First-principles data

When the gas-phase ion-pair formation e⁻ + Ir(OMe) → Ir⁻ + OCH3⁺ (rearranged) + e⁻ is calculated with PBE0-D3(BJ)//ωB97X-D3(BJ) (remark: not checked against measurements), the reaction threshold energy from thermochemistry at 0 K is 8.62 eV.

We ran scalar-relativistic PBE0 on a free pair of neutral neon and scandium atoms (head-on impact, CM-frame energies, lowest electronic state obtained) (remark: not checked against measurements) and found that its distance of closest approach r0 at E = 1000 eV is 0.3942 Å and its distance of closest approach r0 at E = 3000 eV is 0.2409 Å.

We ran RPBE on the (301)[010] symmetrical tilt grain boundary in C11b MoSi2 (remark: not checked against measurements) and found that its W_sep (work of separation) is 3.27 J m⁻².

When the reaction Si-O + HF → Si-F + H-O of one molecule with one Si-O bond in non-crystalline SiO2 with 1 mol of OH per 6 mol of Si (simulation cell Si36O75H6) (lowest identified by screening such bonds) is calculated with rev-vdW-DF2 on r2SCAN+rVV10 geometries (remark: barely checked against measurements; the glass is a bond-switching model; probably about 0.2 eV too low, to judge by coupled cluster on molecules; the attacked bond doesn't fully break), the transition-state energy relative to the gas-phase molecule and pristine glass is 0.46 eV.

We ran r²SCAN on an O atom (bonded to 1 In, 1 Ga and 1 Zn; 3.18 Å from the defect) at an O vacancy (charge 0; the missing O was bonded to 3 In and 1 Ga; nearest metals In at 1.5 Å, In at 2.1 Å, In at 2.4 Å, Ga at 2.8 Å and In at 3.7 Å) in a-InGaZnO4 model prepared by cooling at 270 K/ps (remark: not checked against measurements; a learned potential made the glass; with the core hole its sign may differ) and found that its initial-state contribution to the O 1s binding energy shift from the average over O atoms in the defect-free film is -0.50 eV and its change in the atom's initial-state O 1s binding energy on introducing the defect is 0.25 eV.

We ran r2SCAN with HSE06 band edges on Cr substituting for Hf in t-hafnium oxide (μi = μi(pure element) for every species) (remark: not checked against measurements) and found that its E_form (EF at midgap) is 5.23 eV and its q minimizing the formation energy E_f(q) at EF = Eg/2 above the VBM is -1 e.

We ran r2SCAN + Boltzmann transport on fluorite CoSi2(110) with a flat, clean surface (surface cell area 120 Å²) (remark: this method missed its lab check on pure metals; the bare face reconstructs in this cell) and found that its drift-momentum loss fraction 1 − p on electron scattering (specular = 0) is 0.299, its (ρ_film − ρ0)·t/2 for a thick film with two identical surfaces, averaged over current directions is 5.19 μΩ cm nm, its one surface's contribution to (ρ − ρ0)d in a thick film with current along [1-10] is 1.82 μΩ cm nm, its one surface's contribution to (ρ − ρ0)d in a thick film with current along [001] is 8.68 μΩ cm nm, its pre-relaxation diffuseness 1 - p of electron scattering (0 if perfectly specular) is 0.231 and its resistivity size-effect coefficient per surface, Δρ × t, thick-film limit, diffuse limit (p = 0) is 17.34 μΩ cm nm.

When a Ga atom (in C2H6Ga; bonded to 2 C, and to 2 O of the surface) of the adsorbed product of the step O-H* + GaMe3 → O-GaMe2* + CH4 on α-cristobalite SiO2 (101) with silanol number αOH = 4.9 nm⁻² (single silanols) (adsorbate coverage of 0.61 per nm²) is calculated with r2SCAN+rVV10 (remark: the product may have lower forms), the Ga-C bond length (min) is 1.94 Å, the longest Ga–C bond length is 1.95 Å, the minimum Ga–O bond distance to the substrate is 1.87 Å, the maximum Ga–O bond distance to the substrate is 2.23 Å and the z − z(top heavy atom of the adsorbate-free surface) is 1.0 Å.